| Compound | Symmetry | System | Functional | Remark | Result |
|---|---|---|---|---|---|
| In6GaP2Sb5 | R3m | - | PET-MAD-S 1.6 (machine-learned potential) | - | V/N 31.4 Å^3/atom |
| PtIrNiSi3 | Pm | - | PBEsol | - | formation energy per atom -0.62 eV per atom |
| Sr4AsBr5 | C2/m | - | GLLB-SC | - | effective mass of electrons 0.56 mₑ |
| CoCuIn | I4mm | - | WC | - | elastic modulus C13 140.7 GPa; elastic modulus C33 176.6 GPa; elastic modulus C44 88.25 GPa; νH 0.360; polycrystalline longitudinal elastic wave velocity vl 4.801 km s⁻¹; polycrystalline transverse sound velocity 2.243 km s⁻¹ |
| Cs3TaO2S2 | Imm2 | - | PBEsol | - | effective mass of electrons 0.54 mₑ |
| KU2Se6 | Immm | - | MS-B86bl | doubtful: it includes the strain energy of another functional's geometry | formation energy per atom -0.94 eV per atom |
| TiNiPb | F-43m | on the lattice of TiPtPb | LDA (VWN) | - | highest spin magnetic moment among all atomic sites 0.000 μB |
| La5As4Bi | I4/mmm | - | v2-sregTM | - | reflectance at 589 nm 33.83 %; index of refraction at 589 nm 3.105; extinction coefficient at 589 nm 1.385; index of refraction at 193 nm 1.427; extinction coefficient at 193 nm 2.100 |